Computed values

With r2SCAN + a Boltzmann size-effect model, we obtain for B4 V3 [Immm] ((100) single crystal, transport along [010], fully diffuse surface scattering (p = 0)) (remark: not checked against measurements; its bulk resistivity comes from a calculation that missed its lab check) a thin-film resistivity at 295 K (5 nm thick) of 23.9 μΩ cm, a thin-film resistivity at 295 K (10 nm thick) of 17.6 μΩ cm and a thin-film resistivity at 295 K (20 nm thick) of 14.2 μΩ cm. With r2SCAN + a Boltzmann size-effect model, we obtain for hexagonal Ti5Si3 (monocrystalline with (11-20) top facet, current flow in the plane of that facet and normal to [0001], zero surface specularity) (remark: not checked against measurements; its bulk resistivity comes from a calculation that missed its lab check) a thin-film resistivity at 295 K (5 nm thick) of 84.0 μΩ cm, a thin-film resistivity at 295 K (10 nm thick) of 72.1 μΩ cm and a thin-film resistivity at 295 K (20 nm thick) of 66.1 μΩ cm. With PBEsol + a Boltzmann size-effect model, we obtain for fluorite-type PtAl2 [Fm-3m] (single-crystalline, specularity parameter p = 0, average over crystal orientations) (remark: not checked against measurements; its bulk resistivity comes from a calculation that missed its lab check) a thin-film resistivity at 295 K (5 nm thick) of 14.3 μΩ cm, a thin-film resistivity at 295 K (10 nm thick) of 10.6 μΩ cm, a thin-film resistivity at 295 K (20 nm thick) of 8.55 μΩ cm and a thin-film resistivity at 295 K (50 nm thick) of 7.32 μΩ cm. With r2SCAN + a Boltzmann size-effect model, we obtain for Ru2Si [Pnma] ((110) top surface, current along [1-10], single crystal with fully diffuse surfaces) (remark: not checked against measurements; its bulk resistivity comes from a calculation that missed its lab check) a thin-film resistivity at 295 K (5 nm thick) of 59.4 μΩ cm, a thin-film resistivity at 295 K (10 nm thick) of 52.7 μΩ cm and a thin-film resistivity at 295 K (20 nm thick) of 49.1 μΩ cm. Calculations on AuCd-type MoIr (monocrystalline with (001) top facet, current flow in the plane of that facet and normal to [010], zero surface specularity) with r2SCAN + a Boltzmann size-effect model (remark: not checked against measurements; its bulk resistivity comes from a calculation that missed its lab check; the phonons aren't converged) yield a thin-film resistivity at 295 K (5 nm thick) of 17.0 μΩ cm, a thin-film resistivity at 295 K (10 nm thick) of 14.3 μΩ cm and a thin-film resistivity at 295 K (20 nm thick) of 12.7 μΩ cm. With RPBE + a Boltzmann size-effect model, we obtain for L12 PdCu3 (single-crystalline, specularity parameter p = 0, average over crystal orientations) (remark: not checked against measurements; its bulk resistivity comes from a calculation that missed its lab check) a thin-film resistivity at 295 K (5 nm thick) of 10.9 μΩ cm, a thin-film resistivity at 295 K (10 nm thick) of 7.40 μΩ cm, a thin-film resistivity at 295 K (20 nm thick) of 5.42 μΩ cm and a thin-film resistivity at 295 K (50 nm thick) of 4.11 μΩ cm. Calculations on B19 AuCd ((111) single crystal, transport along [1-10], fully diffuse surface scattering (p = 0)) with r2SCAN + a Boltzmann size-effect model (remark: not checked against measurements; its bulk resistivity comes from a calculation that missed its lab check) yield a thin-film resistivity at 295 K (5 nm thick) of 14.7 μΩ cm, a thin-film resistivity at 295 K (10 nm thick) of 11.2 μΩ cm and a thin-film resistivity at 295 K (20 nm thick) of 9.18 μΩ cm. Calculations on Al8 Mo3 [C2/m] (monocrystalline with (010) top facet, current flow in the plane of that facet and normal to [100], zero surface specularity) with r2SCAN + a Boltzmann size-effect model (remark: not checked against measurements; its bulk resistivity comes from a calculation that missed its lab check; it has a gap in HSE06, so may be no metal) yield a thin-film resistivity at 295 K (5 nm thick) of 438 μΩ cm, a thin-film resistivity at 295 K (10 nm thick) of 321 μΩ cm and a thin-film resistivity at 295 K (20 nm thick) of 251 μΩ cm. With r2SCAN + SOC + a Boltzmann size-effect model, we obtain for Au2 Nb1 [P6/mmm] (single-crystalline, specularity parameter p = 0, average over crystal orientations) (remark: not checked against measurements; its bulk resistivity comes from a calculation that missed its lab check; the phonons aren't converged; the lattice has imaginary phonons at 295 K in one or more functionals) a thin-film resistivity at 295 K (5 nm thick) of 50.3 μΩ cm, a thin-film resistivity at 295 K (10 nm thick) of 38.2 μΩ cm, a thin-film resistivity at 295 K (20 nm thick) of 31.7 μΩ cm and a thin-film resistivity at 295 K (50 nm thick) of 27.8 μΩ cm. Calculations on Hf1 Ni2 Si2 [I4/mmm] (single-crystalline, specularity parameter p = 0, average over crystal orientations) with RPBE + a Boltzmann size-effect model (remark: not checked against measurements; its bulk resistivity comes from a calculation that missed its lab check) yield a thin-film resistivity at 295 K (5 nm thick) of 24.8 μΩ cm, a thin-film resistivity at 295 K (10 nm thick) of 19.5 μΩ cm, a thin-film resistivity at 295 K (20 nm thick) of 16.7 μΩ cm and a thin-film resistivity at 295 K (50 nm thick) of 15.1 μΩ cm. Calculations on C15 Al2Sc (monocrystalline with (110) top facet, current flow in the plane of that facet and normal to [1-10], zero surface specularity) with r2SCAN + a Boltzmann size-effect model (remark: not checked against measurements; its bulk resistivity comes from a calculation that missed its lab check) yield a thin-film resistivity at 295 K (5 nm thick) of 29.1 μΩ cm, a thin-film resistivity at 295 K (10 nm thick) of 22.7 μΩ cm and a thin-film resistivity at 295 K (20 nm thick) of 19.2 μΩ cm. With r2SCAN + a Boltzmann size-effect model, we obtain for N1 Ta2 [P-3m1] (monocrystalline with (11-20) top facet, current flow in the plane of that facet and normal to [0001], zero surface specularity) (remark: not checked against measurements; its bulk resistivity comes from a calculation that missed its lab check) a thin-film resistivity at 295 K (5 nm thick) of 32.4 μΩ cm, a thin-film resistivity at 295 K (10 nm thick) of 27.1 μΩ cm and a thin-film resistivity at 295 K (20 nm thick) of 24.5 μΩ cm. Calculations on ScRh3 [Pm-3m] (averaged over orientations, single crystal with fully diffuse surfaces) with r2SCAN + a Boltzmann size-effect model (remark: not checked against measurements; its bulk resistivity comes from a calculation that missed its lab check) yield a thin-film resistivity at 295 K (5 nm thick) of 22.0 μΩ cm, a thin-film resistivity at 295 K (10 nm thick) of 18.1 μΩ cm, a thin-film resistivity at 295 K (20 nm thick) of 16.0 μΩ cm and a thin-film resistivity at 295 K (50 nm thick) of 14.8 μΩ cm. With r2SCAN + a Boltzmann size-effect model, we obtain for C49 HfSi2 [Cmcm] ((010) single crystal, transport along [001], fully diffuse surface scattering (p = 0)) (remark: not checked against measurements; its bulk resistivity comes from a calculation that missed its lab check) a thin-film resistivity at 295 K (5 nm thick) of 20.4 μΩ cm, a thin-film resistivity at 295 K (10 nm thick) of 16.2 μΩ cm and a thin-film resistivity at 295 K (20 nm thick) of 13.9 μΩ cm. With r2SCAN + a Boltzmann size-effect model, we obtain for CrB-type NbB (monocrystalline with (011) top facet, current flow in the plane of that facet and normal to [100], zero surface specularity) (remark: not checked against measurements; its bulk resistivity comes from a calculation that missed its lab check) a thin-film resistivity at 295 K (5 nm thick) of 21.2 μΩ cm, a thin-film resistivity at 295 K (10 nm thick) of 15.2 μΩ cm and a thin-film resistivity at 295 K (20 nm thick) of 11.9 μΩ cm. With r2SCAN + a Boltzmann size-effect model, we obtain for C40 TaSi2 [P6222] ((0001) single crystal, transport along [11-20], fully diffuse surface scattering (p = 0)) (remark: not checked against measurements; its bulk resistivity comes from a calculation that missed its lab check) a thin-film resistivity at 295 K (5 nm thick) of 49.8 μΩ cm, a thin-film resistivity at 295 K (10 nm thick) of 43.7 μΩ cm and a thin-film resistivity at 295 K (20 nm thick) of 40.5 μΩ cm. Calculations on Rh1 Ti2 [I4/mmm] (monocrystalline with (111) top facet, current flow in the plane of that facet and normal to [1-10], zero surface specularity) with r2SCAN + a Boltzmann size-effect model (remark: not checked against measurements; its bulk resistivity comes from a calculation that missed its lab check) yield a thin-film resistivity at 295 K (5 nm thick) of 35.8 μΩ cm, a thin-film resistivity at 295 K (10 nm thick) of 26.2 μΩ cm and a thin-film resistivity at 295 K (20 nm thick) of 20.8 μΩ cm. With r2SCAN + a Boltzmann size-effect model, we obtain for MoNi3 [Pmmn] ((111) top surface, current in that plane and perpendicular to [10-1], single crystal with fully diffuse surfaces, with the a axis shorter than b) (remark: not checked against measurements; its bulk resistivity comes from a calculation that missed its lab check) a thin-film resistivity at 295 K (5 nm thick) of 29.6 μΩ cm, a thin-film resistivity at 295 K (10 nm thick) of 25.5 μΩ cm and a thin-film resistivity at 295 K (20 nm thick) of 23.2 μΩ cm. With r2SCAN + a Boltzmann size-effect model, we obtain for Cu1 Pt7 [Fm-3m] ((110) single crystal, transport along [1-10], fully diffuse surface scattering (p = 0)) (remark: not checked against measurements; its bulk resistivity comes from a calculation that missed its lab check) a thin-film resistivity at 295 K (5 nm thick) of 13.8 μΩ cm, a thin-film resistivity at 295 K (10 nm thick) of 11.9 μΩ cm and a thin-film resistivity at 295 K (20 nm thick) of 10.8 μΩ cm. Calculations on B19 MoRh ((101) single crystal, transport along [010], fully diffuse surface scattering (p = 0)) with PBEsol + a Boltzmann size-effect model (remark: not checked against measurements; its bulk resistivity comes from a calculation that missed its lab check; the lattice has imaginary phonons at 295 K in one or more functionals) yield a thin-film resistivity at 295 K (5 nm thick) of 13.7 μΩ cm, a thin-film resistivity at 295 K (10 nm thick) of 11.7 μΩ cm and a thin-film resistivity at 295 K (20 nm thick) of 10.6 μΩ cm. Calculations on Ca1 Cu4 In1 [F-43m] ((110) single crystal, transport along [1-10], fully diffuse surface scattering (p = 0)) with r2SCAN + a Boltzmann size-effect model (remark: not checked against measurements; its bulk resistivity comes from a calculation that missed its lab check) yield a thin-film resistivity at 295 K (5 nm thick) of 30.7 μΩ cm, a thin-film resistivity at 295 K (10 nm thick) of 22.1 μΩ cm and a thin-film resistivity at 295 K (20 nm thick) of 17.9 μΩ cm. Calculations on Pt2Al3 [P-3m1] (averaged over orientations, single crystal with fully diffuse surfaces) with RPBE + a Boltzmann size-effect model (remark: not checked against measurements; its bulk resistivity comes from a calculation that missed its lab check) yield a thin-film resistivity at 295 K (5 nm thick) of 24.1 μΩ cm, a thin-film resistivity at 295 K (10 nm thick) of 16.4 μΩ cm, a thin-film resistivity at 295 K (20 nm thick) of 12.1 μΩ cm and a thin-film resistivity at 295 K (50 nm thick) of 9.19 μΩ cm. With r2SCAN + a Boltzmann size-effect model, we obtain for rock-salt TiC (monocrystalline with (110) top facet, current flow in the plane of that facet and normal to [1-10], zero surface specularity) (remark: not checked against measurements; its bulk resistivity comes from a calculation that missed its lab check) a thin-film resistivity at 295 K (5 nm thick) of 26.3 μΩ cm, a thin-film resistivity at 295 K (10 nm thick) of 19.8 μΩ cm and a thin-film resistivity at 295 K (20 nm thick) of 15.9 μΩ cm. Calculations on In3 Pd2 [P-3m1] ((11-20) single crystal, transport along [0001], fully diffuse surface scattering (p = 0)) with r2SCAN + a Boltzmann size-effect model (remark: not checked against measurements; its bulk resistivity comes from a calculation that missed its lab check) yield a thin-film resistivity at 295 K (5 nm thick) of 23.5 μΩ cm, a thin-film resistivity at 295 K (10 nm thick) of 18.5 μΩ cm and a thin-film resistivity at 295 K (20 nm thick) of 15.4 μΩ cm. Calculations on Al [Fm-3m] ((001) single crystal, transport along [110], fully diffuse surface scattering (p = 0)) with r2SCAN + a Boltzmann size-effect model yield a thin-film resistivity at 295 K (5 nm thick) of 7.88 μΩ cm, a thin-film resistivity at 295 K (10 nm thick) of 5.29 μΩ cm and a thin-film resistivity at 295 K (20 nm thick) of 3.79 μΩ cm. Calculations on MoP [P-6m2] (averaged over orientations, single crystal with fully diffuse surfaces) with r2SCAN + a Boltzmann size-effect model (remark: not checked against measurements; its bulk resistivity comes from a calculation that missed its lab check) yield a thin-film resistivity at 295 K (5 nm thick) of 22.2 μΩ cm, a thin-film resistivity at 295 K (10 nm thick) of 16.8 μΩ cm, a thin-film resistivity at 295 K (20 nm thick) of 13.9 μΩ cm and a thin-film resistivity at 295 K (50 nm thick) of 12.2 μΩ cm. With r2SCAN + SOC + a Boltzmann size-effect model, we obtain for face-centered cubic Au (single-crystalline, specularity parameter p = 0, average over crystal orientations) a thin-film resistivity at 295 K (5 nm thick) of 10.6 μΩ cm, a thin-film resistivity at 295 K (10 nm thick) of 7.20 μΩ cm, a thin-film resistivity at 295 K (20 nm thick) of 5.29 μΩ cm and a thin-film resistivity at 295 K (50 nm thick) of 4.04 μΩ cm. With r2SCAN + a Boltzmann size-effect model, we obtain for L12 ScGa3 [Pm-3m] ((111) top surface, current along [10-1], single crystal with fully diffuse surfaces) (remark: not checked against measurements; its bulk resistivity comes from a calculation that missed its lab check) a thin-film resistivity at 295 K (5 nm thick) of 20.1 μΩ cm, a thin-film resistivity at 295 K (10 nm thick) of 16.4 μΩ cm and a thin-film resistivity at 295 K (20 nm thick) of 14.4 μΩ cm. With r2SCAN + a Boltzmann size-effect model, we obtain for β1-NiZn [P4/mmm] (monocrystalline with (100) top facet, current flow in the plane of that facet and normal to [010], zero surface specularity) (remark: not checked against measurements; its bulk resistivity comes from a calculation that missed its lab check) a thin-film resistivity at 295 K (5 nm thick) of 9.51 μΩ cm, a thin-film resistivity at 295 K (10 nm thick) of 6.18 μΩ cm and a thin-film resistivity at 295 K (20 nm thick) of 4.35 μΩ cm. Calculations on Li5 N3 Ni3 [P-62m] ((10-10) single crystal, transport along [0001], fully diffuse surface scattering (p = 0)) with r2SCAN + a Boltzmann size-effect model (remark: not checked against measurements; its bulk resistivity comes from a calculation that missed its lab check) yield a thin-film resistivity at 295 K (5 nm thick) of 1.56 μΩ cm, a thin-film resistivity at 295 K (10 nm thick) of 1.27 μΩ cm and a thin-film resistivity at 295 K (20 nm thick) of 1.11 μΩ cm. Calculations on Lu1 Os2 Si2 [I4/mmm] ((110) single crystal, transport along [1-11], fully diffuse surface scattering (p = 0)) with r2SCAN + a Boltzmann size-effect model (remark: not checked against measurements; its bulk resistivity comes from a calculation that missed its lab check) yield a thin-film resistivity at 295 K (5 nm thick) of 26.5 μΩ cm, a thin-film resistivity at 295 K (10 nm thick) of 22.4 μΩ cm and a thin-film resistivity at 295 K (20 nm thick) of 20.4 μΩ cm. Calculations on alpha-NbPd3 (single-crystalline, specularity parameter p = 0, average over crystal orientations) with r2SCAN + a Boltzmann size-effect model (remark: not checked against measurements; its bulk resistivity comes from a calculation that missed its lab check) yield a thin-film resistivity at 295 K (5 nm thick) of 28.7 μΩ cm, a thin-film resistivity at 295 K (10 nm thick) of 21.6 μΩ cm, a thin-film resistivity at 295 K (20 nm thick) of 17.7 μΩ cm and a thin-film resistivity at 295 K (50 nm thick) of 15.3 μΩ cm.